Simulation summary

r2SCAN gives HgSc2O4 (space group C2/m, monoclinic) a mass per unit volume of 5.93 g/cm3 and an E_coh per atom of 5.71 eV per atom.